Calculated properties

When 3C-SiC (+2.4% uniaxial strain along [110]) is calculated with PET-MAD-S 1.6 (machine-learned potential), the ΔE vs. the undeformed cell is 7.387 meV atom⁻¹ and the uniaxial stress (+ tensile, − compressive) is 9.540 GPa.
We ran PET-OMat-S (machine-learned potential) on A-type La2O3 (+2.4% biaxial strain in the (0001) plane) and found that its ΔE vs. the undeformed cell is 11.87 meV atom⁻¹ and its direction-averaged in-plane stress σ_ip (positive for tension) is 4.640 GPa.
When zinc-blende GaSb (F-43m) (+1.2% biaxial strain in the (001) plane) is calculated with PET-OMAD-S (machine-learned potential), the ΔE vs. the undeformed cell is 1.705 meV atom⁻¹ and the direction-averaged in-plane stress σ_ip (positive for tension) is 0.794 GPa.
When GaBP2 (R3m) (+4.5% uniaxial strain along [11-20], other dimensions held) is calculated with DFT (PBE), the ΔE vs. the undeformed cell is 18.37 meV atom⁻¹ and the uniaxial stress (+ tensile, − compressive) is 7.609 GPa.
We ran r2SCAN meta-GGA on antifluorite K2Te (+2% biaxial strain in the (001) plane, other dimensions held) and found that its ΔE vs. the undeformed cell is 3.496 meV atom⁻¹ and its direction-averaged in-plane stress σ_ip (positive for tension) is 0.615 GPa.
We ran MS2 on antifluorite Li2Se (-1% biaxial strain in the (111) plane) and found that its ΔE vs. the undeformed cell is 0.864 meV atom⁻¹ and its direction-averaged in-plane stress σ_ip (positive for tension) is -0.925 GPa.
We ran GFN1-xTB (tight binding) on C (Fd-3m) (+2% biaxial strain in the (001) plane) and found that its ΔE vs. the undeformed cell is 16.08 meV atom⁻¹ and its direction-averaged in-plane stress σ_ip (positive for tension) is 22.50 GPa.
When rorisite (CaFCl) (P4/nmm) (+3% biaxial strain in the (001) plane, other dimensions held) is calculated with PET-OMat-S (machine-learned potential), the ΔE vs. the undeformed cell is 11.64 meV atom⁻¹ and the direction-averaged in-plane stress σ_ip (positive for tension) is 3.325 GPa.
We ran r2SCAN meta-GGA on α-MgH2 (+6.75% shear strain between [001] and [100]) and found that its ΔE vs. the undeformed cell is 5.830 meV atom⁻¹ and its tangential stress is 2.761 GPa.
We ran DFT-LDA on HfSiC2 (P-4m2) (-3% uniaxial strain along [100]) and found that its ΔE vs. the undeformed cell is 10.74 meV atom⁻¹ and its uniaxial stress (+ tensile, − compressive) is -9.318 GPa.
When fcc Ir (Fm-3m) (+1.5% biaxial strain in the (001) plane) is calculated with PET-OMat-S (machine-learned potential), the ΔE vs. the undeformed cell is 11.85 meV atom⁻¹ and the direction-averaged in-plane stress σ_ip (positive for tension) is 8.538 GPa.
We ran DFT (PBEsol) on 3R-CuAlO2 (+1% biaxial strain in the (0001) plane, other dimensions held) and found that its ΔE vs. the undeformed cell is 1.783 meV atom⁻¹.
When t-ZrO2 (+3% biaxial strain in the (001) plane) is calculated with rVV10, the ΔE vs. the undeformed cell is 32.35 meV atom⁻¹ and the direction-averaged in-plane stress σ_ip (positive for tension) is 14.27 GPa.
When stishovite (SiO2) (-2% uniaxial strain along [110]) is calculated with PBEsol+D3(BJ), the ΔE vs. the undeformed cell is 6.155 meV atom⁻¹ and the uniaxial stress (+ tensile, − compressive) is -13.03 GPa.
When B2NAs (P-4m2) (-1.5% uniaxial strain along [110]) is calculated with r2SCAN meta-GGA, the ΔE vs. the undeformed cell is 2.530 meV atom⁻¹ and the uniaxial stress (+ tensile, − compressive) is -5.436 GPa.
When HT-LiCoO2 (-1% biaxial strain in the (10-10) plane) is calculated with DFT (PBEsol), the ΔE vs. the undeformed cell is 1.723 meV atom⁻¹.
We ran PET-OMat-S+D3(BJ) (machine-learned potential) on beta-BaCu2S2 (+3% biaxial strain in the (001) plane) and found that its ΔE vs. the undeformed cell is 12.35 meV atom⁻¹ and its direction-averaged in-plane stress σ_ip (positive for tension) is 3.365 GPa.
When Mo (Im-3m) (+0.75% shear strain between [110] and [001]) is calculated with spline MEAM (force field), the ΔE vs. the undeformed cell is 0.267 meV atom⁻¹ and the tangential stress is 0.719 GPa.
We ran GFN1-xTB (tight binding) on GeC (R-3m) (+2.4% biaxial strain in the (0001) plane) and found that its ΔE vs. the undeformed cell is 14.69 meV atom⁻¹ and its direction-averaged in-plane stress σ_ip (positive for tension) is 7.214 GPa.
When CaO (+1.5% uniaxial strain along [001]) is calculated with DFT (PBEsol), the ΔE vs. the undeformed cell is 1.784 meV atom⁻¹ and the uniaxial stress (+ tensile, − compressive) is 2.794 GPa.
When frankdicksonite (BaF2) (-3% biaxial strain in the (111) plane, other dimensions held) is calculated with PET-OMat-S (machine-learned potential), the ΔE vs. the undeformed cell is 15.82 meV atom⁻¹ and the direction-averaged in-plane stress σ_ip (positive for tension) is -4.354 GPa.
We ran bond-order (force field) on ZnTe (+3% uniaxial strain along [111], other dimensions held) and found that its ΔE vs. the undeformed cell is 6.581 meV atom⁻¹ and its uniaxial stress (+ tensile, − compressive) is 2.436 GPa.
We ran PET-OMAD-S (machine-learned potential) on hexagonal MoP (-0.75% uniaxial strain along [1-100]) and found that its ΔE vs. the undeformed cell is 0.514 meV atom⁻¹ and its uniaxial stress (+ tensile, − compressive) is -1.590 GPa.
When CuAu-ordered GaP0.5As0.5 (+2.25% biaxial strain in the (001) plane) is calculated with r2SCAN meta-GGA, the ΔE vs. the undeformed cell is 8.905 meV atom⁻¹ and the direction-averaged in-plane stress σ_ip (positive for tension) is 2.856 GPa.
We ran PET-OMat-S+D3(BJ) (machine-learned potential) on GeSSe (P3m1) (-1% uniaxial strain along [0001]) and found that its ΔE vs. the undeformed cell is 0.028 meV atom⁻¹ and its uniaxial stress (+ tensile, − compressive) is -0.111 GPa.
When ordered Si0.5Sn0.5 (P-6m2) (-2.4% biaxial strain in the (0001) plane, other dimensions held) is calculated with PET-OMat-S+D3(BJ) (machine-learned potential), the ΔE vs. the undeformed cell is 15.29 meV atom⁻¹ and the direction-averaged in-plane stress σ_ip (positive for tension) is -3.970 GPa.
We ran LAK on zinc-blende AlAs (F-43m) (+4.5% uniaxial strain along [001], other dimensions held) and found that its ΔE vs. the undeformed cell is 17.03 meV atom⁻¹ and its uniaxial stress (+ tensile, − compressive) is 5.095 GPa.
We ran DFT (PBEsol) on zinc-blende AlP (-1.6% biaxial strain in the (110) plane) and found that its ΔE vs. the undeformed cell is 5.827 meV atom⁻¹ and its direction-averaged in-plane stress σ_ip (positive for tension) is -2.819 GPa.
We ran CHGNet 0.3.0 (machine-learned potential) on ordered Mg0.5Zn0.5O (P-4m2) (+2% biaxial strain in the (100) plane, other dimensions held) and found that its ΔE vs. the undeformed cell is 7.392 meV atom⁻¹ and its direction-averaged in-plane stress σ_ip (positive for tension) is 4.637 GPa.
When MgGeN2 (P3m1) (+1.5% biaxial strain in the (0001) plane, other dimensions held) is calculated with r²SCAN+D3(BJ), the ΔE vs. the undeformed cell is 6.151 meV atom⁻¹ and the direction-averaged in-plane stress σ_ip (positive for tension) is 5.435 GPa.
When ordered ZnS0.5Te0.5 (P3m1) (+3% biaxial strain in the (0001) plane, other dimensions held) is calculated with DFT (PBEsol), the ΔE vs. the undeformed cell is 15.05 meV atom⁻¹ and the direction-averaged in-plane stress σ_ip (positive for tension) is 3.647 GPa.
We ran GFN1-xTB (tight binding) on BN (F-43m) (+3% uniaxial strain along [110], other dimensions held) and found that its ΔE vs. the undeformed cell is 14.18 meV atom⁻¹ and its uniaxial stress (+ tensile, − compressive) is 24.91 GPa.